compound, system, theory, remark, result
Sc-doped wurtzite ZnO with Sc on 12.5% of cation sites and charge-compensating vacancies on 6.25% of cation sites, "stress-free, one quasi-random Zn39Sc6O48 cell", r2SCAN+rVV10, -, cell volume per cation 23.66 Å3; c/a 1.554; mean wurtzite u value 0.4047
polar orthorhombic (Pca21) Hf0.5Zr0.5O2 with Ba on 3.12% of the cation sites and compensating vacancies on 1.56% of the O sites, "(111) film at +3% biaxial strain, one quasi-random Zr16Hf15BaO63 cell, uniform polarization reversal with the polar and spacer layers swapping roles", r2SCAN+rVV10, -, saddle-point volume per cation site 36.22 Å3; calculated band gap (at the transition state) 4.34 eV
Hf0.5Zr0.5O2 (polar orthorhombic Pca2₁) doped with Mg on 6.25% of the cation sublattice and charge-balanced by vacancies on 3.12% of O sites, "(111) film at -2% biaxial strain, one quasi-random Hf15Zr15Mg2O62 cell, uniform polarization reversal with oxygen crossing the cation planes, through Pbcm", r2SCAN+rVV10, -, saddle-point volume per cation site 32.36 Å3; calculated band gap (at the transition state) 3.91 eV
tetragonal (P42/nmc) ZrO2 with Mg on 6.25% of the cation sites and Mo on 6.25% of the cation sites, "stress-free, one quasi-random Zr28Mg2Mo2O64 cell", r2SCAN+rVV10, -, cell volume per cation 33.64 Å3
Pca2₁ ZrO2 with Sr on 6.25% and Ta on 12.5% of the cation sites, "stress-free, one quasi-random Zr26Ta4Sr2O64 cell, uniform polarization reversal with oxygen crossing the cation planes, through Pbcm", r2SCAN+rVV10, -, saddle-point volume per cation site 33.45 Å3; calculated band gap (at the transition state) 3.65 eV
polar orthorhombic (Pca21) HfO2 with Sn on 6.25% of the cation sites, "clamped to the polar phase's (111) plane at +2% biaxial strain, in its own lowest orientation, one quasi-random Hf30Sn2O64 cell", r2SCAN+rVV10, -, cell volume per cation 33.92 Å3; mean of the two in-plane normal stresses (positive in tension) 6.2 GPa
"antimony-doped zinc blende AlN, 4.17 at.% on the cation sublattice", "stress-free, one quasi-random Al46Sb2N48 cell", r2SCAN+rVV10, -, cell volume per cation 21.22 Å3
wurtzite Zn0.67Mg0.33O with Li on 8.33% of the cation sites and compensating vacancies on 4.17% of the O sites, "stress-free, one quasi-random Zn28Mg16Li4O46 cell, lowest unconstrained path found for polarization reversal in 48 formula units", r2SCAN+rVV10, -, saddle-point volume per cation site 22.71 Å3; c/a at the transition state 1.358; calculated band gap (at the transition state) 1.86 eV
ZrO2 (polar orthorhombic Pca2₁) doped with Ga on 6.25% of the cation sublattice and charge-balanced by vacancies on 1.56% of O sites, "clamped to the polar phase's (001) plane at -2% biaxial strain, in its own lowest orientation, one quasi-random Zr30Ga2O63 cell", r2SCAN+rVV10, -, cell volume per cation 33.69 Å3; mean of the two in-plane normal stresses (positive in tension) -0.6 GPa
"calcium- and hafnium-codoped wurtzite AlN, with 16.7% and 16.7% of cation sites occupied, respectively", "(0001) film at +3% biaxial strain, one quasi-random Al32Ca8Hf8N48 cell, lowest unconstrained path found for polarization reversal in 48 formula units", r2SCAN+rVV10, -, saddle-point volume per cation site 24.70 Å3; c/a at the transition state 1.455; calculated band gap (at the transition state) 2.44 eV
tetragonal P42/nmc ZrO2 co-doped with Sc on 6.25% of cation sites and H on 3.12% of anion sites, "stress-free, one quasi-random Zr30Sc2O62H2 cell", r2SCAN+rVV10, -, cell volume per cation 33.41 Å3
HfO2 (polar orthorhombic Pca2₁) doped with Ba on 6.25% of the cation sublattice and charge-balanced by vacancies on 3.12% of O sites, "(111) film at 0% biaxial strain, one quasi-random Hf30Ba2O62 cell, uniform polarization reversal with oxygen crossing the cation planes, through Pbcm", r2SCAN+rVV10, -, saddle-point volume per cation site 33.33 Å3; calculated band gap (at the transition state) 4.07 eV
Pca2₁ ZrO2 with Ca on 6.25% and Ta on 12.5% of the cation sites, "stress-free, one quasi-random Zr26Ta4Ca2O64 cell, uniform polarization reversal with oxygen crossing the cation planes, through Pbcm", r2SCAN+rVV10, -, saddle-point volume per cation site 33.16 Å3; calculated band gap (at the transition state) 3.75 eV
polar orthorhombic (Pca21) HfO2 with Ti on 12.5% of the cation sites, "(001) film at 0% biaxial strain, one quasi-random Hf28Ti4O64 cell, uniform polarization reversal with the polar and spacer layers swapping roles", r2SCAN+rVV10, -, saddle-point volume per cation site 32.93 Å3; calculated band gap (at the transition state) 3.42 eV
"Mg/Ti co-substituted AlN in the layered hexagonal phase, kept flat, with cation-site fractions of 16.7% and 16.7%, respectively", "clamped to the wurtzite phase's (0001) plane at -3% biaxial strain, one quasi-random Al32Mg8Ti8N48 cell", r2SCAN+rVV10, -, cell volume per cation 18.90 Å3; c/a 1.480; mean of the two in-plane normal stresses (positive in tension) -52.3 GPa
"HfO2, tetragonal, S.G. P42/nmc, cation sites 3.12% Si and 3.12% Ce", "stress-free, one quasi-random Hf30SiCeO64 cell", r2SCAN+rVV10, "the tetragonal cell is distorted, and is tetragonal only on average", cell volume per cation 33.33 Å3